Computed values

## (Ga, Mo) co-doped anatase TiO₂ (2 Ga_Ti + 1 Mo_Ti in 8 f.u.), lowest-energy configuration found, zero stress, space group Cm, ideal anatase axes with a ≤ b
DFT (LDA) results
remark: not checked against measurements
lattice parameter a: 3.725 Å
lattice parameter b: 3.744 Å
unit cell parameter c: 9.622 Å
unit-cell volume per formula unit (V/Z): 33.55 Å³
maximum lattice angle deviation from 90°: 0.2 deg

## a single Ru adatom on Ru(0001) with W in a quarter of its top layer
transition-state theory on RPBE with r2SCAN+rVV10's prefactor results
remark: not checked against measurements; the added element's arrangement is assumed
rate constant k_hop(25 °C) per path, easiest direction: 38 s⁻¹
rate constant k_hop(100 °C) per path, easiest direction: 6200 s⁻¹
rate constant k_hop(250 °C) per path, easiest direction: 2.1e+06 s⁻¹
rate constant k_hop(400 °C) per path, easiest direction: 5.2e+07 s⁻¹

## bare Si(100), with buckled dimers (p(2×2)), Ta atom (in C8H24N4Ta; bonded to 4 N, and to Si of the surface) of reacted Ta(NMe2)5 (split into C6H18N3Ta (on Si) and 2 × C2H6N (on Si)), coverage 0.85 per nm²
PBEsol ΔSCF on r2SCAN+rVV10 geometries results
remark: its lab check passed, but had no case like this; its calibration, in a metal, may not carry over; other products may be lower; less sure, as electrons probably drifted into a level that the hole pulls down; less sure for a transition metal in a compound
binding energy E_b of the tantalum 4f7/2 level with respect to the vacuum level of the surface without adsorbates (calibrated to one measured line): 29.67 eV

## amorphous In-Ga-Zn oxide (In:Ga:Zn = 1:3:2), O atom (bonded to 2 Ga and 1 Zn; 3.15 Å from the defect) at an O vacancy (charge +2; the missing O was bonded to 2 In and 1 Zn; nearest metals In at 2.2 Å, In at 2.5 Å, Zn at 2.7 Å, Ga at 3.4 Å and Ga at 3.5 Å)
DFT (r2SCAN) results
remark: not checked against measurements; a learned potential made the glass; includes a lasting rearrangement of the glass; without the cell's charged background, about 0.2 eV higher per unit of positive charge; with the core hole its sign may differ
initial-state contribution to the O 1s binding energy shift from the average over O atoms in the defect-free film: 0.31 eV
O 1s BE shift (initial state only, same atom, defective minus pristine): 0.18 eV

## a Si dangling bond (backed by two Si and one O) near the interface of HfO2/SiO2 on Si(001), 0.6 Å into the Si from interface 1, the upper (001) face of Si against SiO2, total charge 0, reaction: Si-H + H′2 → Si-H′ + HH′
hybrid DFT (HSE06) results
remark: one path at one site in one model; more than one step, with one saddle converged; this method missed its lab check
transition-state energy E_TS referenced to the isolated neutral passivated dangling bond and H₂(g): 2.37 eV

## non-crystalline Al₂O₃ with 7.2 surface OH groups per square nanometer, reaction Mo(PhEt)2 → Mo(PhEt)* + PhEt (Mo(PhEt)2 = bis(ethylbenzene)molybdenum), 2.22 nm² of surface per supercell
r2SCAN+rVV10 results
remark: this method missed its lab check on barriers; a lower path may exist; one patch of a glass that a learned potential made; other bonds change too; the saddle may be that of another motion; the slab has a lower form
activation energy from the adsorbed state: 2.20 eV
energy of the transition state with respect to the separated reactants: 1.06 eV

## amorphous In-Ga-Zn oxide (In:Ga:Zn = 3:1:2), In atom (bonded to 5 O at 2.03 to 2.49 Å), defect-free, quenched sample 3
r2SCAN with semicore states results
remark: such values missed their lab check, which had only other elements; a learned potential made the glass
¹¹⁵In NQCC (C_Q): 225 MHz

## InHg₁₀Ba₃ in Immm, crystal structure from r²SCAN, cell edges a, b, c in order of increasing length
HSE06 + Boltzmann transport with a constant mean free path results
remark: not checked against measurements
orbital MR (B ⊥ I, Bλ = 100 T nm, three-axis average): 6.1 %
orbital MR (B ⊥ I, Bλ = 1000 T nm, three-axis average): 130 %
longitudinal orbital MR ratio [ρ(B) − ρ(0)]/ρ(0) at Bℓ = 100 T nm, three-axis mean: 3.4 %
longitudinal orbital MR ratio [ρ(B) − ρ(0)]/ρ(0) at Bℓ = 1000 T nm, three-axis mean: 43 %

## anatase TiO2 with 2 La for Ti and 1 O vacancy in 16 formula units, lowest arrangement found, stress-free, space group Pm, the ideal anatase cell's axes a ≤ b
DFT (LDA) results
remark: not checked against measurements; the anatase cell is partly reconstructed; an anion lies between two sites, so this means little; functionals give different space groups; includes local shifts around the defects
average a-axis polar displacement of titanium atoms: 0.000 Å
average Ti polar off-centering along b: 0.014 Å
average Ti polar off-centering along c: 0.037 Å

## beta-Si3N4 in P63/m, B on Si's site next to Hf on Si's site, charge -1, C1 but nearly Cs symmetry, local vibrational mode: the 2nd highest of 3, in a phonon gap
DFT (r2SCAN) results
remark: its lab check passed, but had no case like this
harmonic vibrational frequency: 815 1/cm
ω_harm (defect B: ¹¹B → ¹⁰B): 823 1/cm

## amorphous HfO2 on amorphous SiO2, O vacancy with added F (charge +1; 0.1 Å into the amorphous HfO2 from the interface; nearest its centre are F at 0.0 Å, Si at 1.6 Å and Hf at 2.3 Å) in a stack
PBEsol on HSE06 geometries results
remark: atoms' shifts narrowly missed their lab check; one small model of the interface
defect-induced initial-state O 1s core-level shift for one atom 2.8 Å from the defect center: 0.30 eV
defect-induced initial-state O 1s core-level shift for one atom 3.1 Å from the defect center: 0.34 eV
defect-induced initial-state Si 2p core-level shift for one atom 3.1 Å from the defect center: 0.51 eV
defect-induced initial-state O 1s core-level shift for one atom 3.2 Å from the defect center: 0.20 eV
defect-induced initial-state O 1s binding-energy shift for one atom 3.3 Å from the defect center (lower-valued of 2 site types at that distance): 0.17 eV
defect-induced ΔE_B(O 1s) (initial state, one atom 3.3 Å from the defect center, higher of 2 distinct values there): 0.34 eV

## bare W(110), reaction MoCl5 → MoCl4* + Cl* at a full inhibitor layer of acetic acid (bound by AcOH → C2H3O2* + ½ H2; 7.4 per nm²), 1.48 nm² cell, gas at 10 Pa
transition-state theory on rev-vdW-DF2//r2SCAN+rVV10 results
remark: not checked against measurements; each molecule is taken to wait as the bound ion; from a constrained structure, not a true saddle; the adsorbed precursor is ionized, so this holds only at about one per cell; the final products' energy is unknown; the inhibitors move aside, over an unknown barrier; with estimated vibrations
common logarithm of the net per-site reaction rate in s⁻¹ at 250 °C, competition from other reactions ignored: -29.7
common logarithm of the net per-site reaction rate in s⁻¹ at 400 °C, competition from other reactions ignored: -23.3
common logarithm of the net per-site reaction rate in s⁻¹ at 550 °C, competition from other reactions ignored: -19.3

## the reaction Pt(PF3)* → Pt* + PF3* on Si-terminated PtSi(011) (axes b < a < c)
harmonic transition-state theory on RPBE//rev-vdW-DF2 results
decadic logarithm of the forward rate coefficient in s⁻¹ at 200 °C: -8.3
decadic logarithm of the forward rate coefficient in s⁻¹ at 300 °C: -4.5
decadic logarithm of the forward rate coefficient in s⁻¹ at 400 °C: -1.9
log₁₀(k_−1/s⁻¹), reverse step, per site with θ = 1 for each reacting adsorbate, T = 300 °C: 13.1

## N occupying the oxygen site in amorphous 1:4:1 In-Ga-Zn oxide, O site originally coordinated by two Zn (1.96, 1.98 Å), Ga (2.02 Å) and In (2.17 Å), E_F at the CBM, referenced to ½N₂ and ½O₂
hybrid DFT (HSE06) results
remark: a learned potential made the glass; not checked against measurements, and a related check on crystals missed; one site in one model; includes a lasting rearrangement of the glass
E_f (q = +1): 5.51 eV

## NH₂⁺ + GeCl₃ + 2e⁻ fragmentation channel of gas-phase GeCl₃(NH₂) under electron impact
PBE0-D3(BJ)//ωB97X-D3(BJ) results
remark: not checked against measurements
thermochemical threshold E_th(0 K): 14.51 eV

## CH₃CH(CH₃)CH₃(ads) on CoAl(110) with Al/Co termination
optB88-vdW//rev-vdW-DF2 results
remark: the same calculation in rev-vdW-DF2 missed its lab check
adsorption energy (negative values indicate binding): -0.54 eV
formation energy w.r.t. CH₄(g) + H₂(g): 1.36 eV